First-principles data

4H-SiC, Mg<sub>Si</sub>–Si<sub>C</sub>, on the quasi-cubic site of C and the quasi-cubic site of Si, net spin 1 μB at charge +3 and 2 μB at charge +2 by HISS (remark: it has rearranged away from the named sites; one charge is never the lowest (negative U); such values missed their lab check) → Franck–Condon relaxation energy in charge state +3 after a vertical transition from charge state +2 0.54 eV, Franck–Condon relaxation energy in charge state +2 after a vertical transition from charge state +3 0.80 eV
tetragonal SrTiO3 (I4/mcm), Re on Ti's site, net spin 1 μB at charge +2 and 2 μB at charge +1 by HSE06 (remark: depends on the cell's size; may include a distortion of the host itself; such values missed their lab check) → Franck–Condon relaxation energy in charge state +2 after a vertical transition from charge state +1 0.94 eV, Huang–Rhys factor in charge state +2, starting from the geometry of charge state +1 17, ħΩ (charge +2, +2/+1 configuration coordinate) 47 meV, Franck–Condon relaxation energy in charge state +1 after a vertical transition from charge state +2 0.91 eV, Huang–Rhys factor in charge state +1, starting from the geometry of charge state +2 16, ħΩ (charge +1, +2/+1 configuration coordinate) 47 meV